DFT results

| Formula | Case | Method | Contribution of rhodium 5s atomic orbitals to the molecular orbital holding the excess electron in the relaxed anion [%] | Contribution of rhodium 4d atomic orbitals to the molecular orbital holding the excess electron in the relaxed anion [%] | Contribution of hydrogen 1s atomic orbitals to the molecular orbital holding the excess electron in the relaxed anion [%] | rms radius of the added electron's orbital at the anion equilibrium geometry [Å] |
|---|---|---|---|---|---|---|
| gaseous RhH(PF3) | name: hydrido(trifluorophosphine)rhodium | ωB97M-V//ωB97X-D3(BJ) | 44 | 43 | 10 | 1.7 |